At the r2SCAN level, PbZr3O(010) (Cmcm, No. 63) (terminated by a half layer of Pb over 2 Zr) shows an azimuthally averaged tensile surface stress of 3.0 N/m.
According to r2SCAN, In2NiCa(010) (Cmcm, No. 63) (terminated by Ca over 2 In) has an azimuthally averaged tensile surface stress of 0.2 N/m.
At the r2SCAN+rVV10 level, Ba2GeSe2S2(010) (P2_1/m, No. 11) (terminated by Se over Ba2GeS2) shows an azimuthally averaged tensile surface stress of 0.0 N/m.
According to r2SCAN, ZnTi3O(130) (Cmcm, No. 63) (terminated by Zn over 3 Ti) has an azimuthally averaged tensile surface stress of 1.9 N/m.
According to r2SCAN, In3Gd5O(102) (I4/mcm, No. 140) (terminated by Gd over In) has an azimuthally averaged tensile surface stress of 0.4 N/m.
At the r2SCAN+rVV10 level, the (001) surface of Y5AgTe4 (I4/m) (ending in Y5AgTe4 over Y5AgTe4) shows an azimuthally averaged tensile surface stress of 1.2 N/m.
At the r2SCAN level, the (100) surface of Hf3Ni4Sb4 (I-42m) (ending in 2 Ni over Hf3Sb4) shows an azimuthally averaged tensile surface stress of 0.7 N/m.
According to r2SCAN+rVV10, NbCrSe5(001) (P2_1/m, No. 11) (terminated by a half layer of Se over NbSe) has an azimuthally averaged tensile surface stress of 0.8 N/m.
According to r2SCAN, the (100) surface of CaPdPtGe2 (P4/nmm) (ending in CaPdPtGe2 over CaPdPtGe2) has an azimuthally averaged tensile surface stress of 1.0 N/m.
According to r2SCAN, SnCr3N(110) (P-4m2, No. 115) (terminated by a half layer of Cr over CrSnN) has an azimuthally averaged tensile surface stress of 1.1 N/m.
According to r2SCAN, the (110) surface of EuF2 (Fm-3m) (ending in half a plane of EuF2 over EuF2) has an azimuthally averaged tensile surface stress of 0.6 N/m.
At the r2SCAN level, the (110) surface of Ti4N (Cmmm) (ending in Ti over Ti and N) shows an azimuthally averaged tensile surface stress of 5.3 N/m.
According to r2SCAN, the (012) surface of NiPd3Si4 (P21/m) (ending in 4 Si over NiPd3) has an azimuthally averaged tensile surface stress of -0.3 N/m.
According to r2SCAN, SnGaCa(10-14) (P6_3/mmc, No. 194) (terminated by Ga over Sn) has an azimuthally averaged tensile surface stress of 1.1 N/m.
At the r2SCAN+rVV10 level, the (10-14) surface of TlErS2 (R-3m) (ending in S over TlEr) (remark: 4f levels left out) shows an azimuthally averaged tensile surface stress of 0.5 N/m.
At the r2SCAN level, Ru4Sr7O19(001) (C2/m, No. 12) (terminated by Sr over O) shows an azimuthally averaged tensile surface stress of 0.6 N/m.
At the r2SCAN+rVV10 level, the (110) surface of zinc-blende InP (F-43m) (ending in InP over InP) shows an azimuthally averaged tensile surface stress of 0.5 N/m.
According to r2SCAN, Mn2ZnSe4(111) (Fd-3m, No. 227) (terminated by a half layer of Mn over Zn) has an azimuthally averaged tensile surface stress of -0.3 N/m.
At the r2SCAN level, Sc6Se5S(131) (C2/m, No. 12) (terminated by Sc over Sc4Se5S) shows an azimuthally averaged tensile surface stress of 2.5 N/m.
According to r2SCAN, CoMnAs(001) (Pnma, No. 62) (terminated by Mn over As) has an azimuthally averaged tensile surface stress of 1.5 N/m.
According to r2SCAN, the (100) surface of NaGaH4 (Cmcm) (ending in H over NaGaH2) has an azimuthally averaged tensile surface stress of 0.2 N/m.
According to r2SCAN, GaHf2(100) (I4/mcm, No. 140) (terminated by Hf over Ga) has an azimuthally averaged tensile surface stress of -0.6 N/m.
According to r2SCAN, B11 AgTi(100) (P4/nmm, No. 129) (terminated by a half layer of AgTi over AgTi) has an azimuthally averaged tensile surface stress of 2.0 N/m.
At the r2SCAN level, the (100) surface of half-Heusler ScPtSb (F-43m) (ending in half a plane of Pt over ScSb) shows an azimuthally averaged tensile surface stress of 0.5 N/m.
According to r2SCAN, HfRu2Si(110) (Fm-3m, No. 225) (terminated by HfRu2Si over HfRu2Si) has an azimuthally averaged tensile surface stress of 4.6 N/m.
At the r2SCAN+rVV10 level, SnBaSb2(110) (I4/mcm, No. 140) (terminated by a half layer of Ba over Sb) shows an azimuthally averaged tensile surface stress of -0.1 N/m.
According to r2SCAN+rVV10, HgTlAsS3(001) (Cmce, No. 64) (terminated by Tl over AsS2) has an azimuthally averaged tensile surface stress of 0.0 N/m.
According to r2SCAN, wurtz-stannite HgCu2SiS4(010) (terminated by 2 S over 2 Cu) has an azimuthally averaged tensile surface stress of 0.0 N/m.
At the r2SCAN level, the (131) surface of LaCoGe2 (Cmcm) (ending in Co over Ge) shows an azimuthally averaged tensile surface stress of 0.6 N/m.
According to r2SCAN+rVV10, In2Te(010) (Cmcm, No. 63) (terminated by Te over In) has an azimuthally averaged tensile surface stress of 0.7 N/m.
According to r2SCAN, MoTi4C4(110) (I4/m, No. 87) (terminated by a half layer of Mo over TiC) has an azimuthally averaged tensile surface stress of 1.0 N/m.
According to r2SCAN, the (210) surface of orthorhombic MnNiGe (Pnma) (ending in Ge over Mn) has an azimuthally averaged tensile surface stress of 1.8 N/m.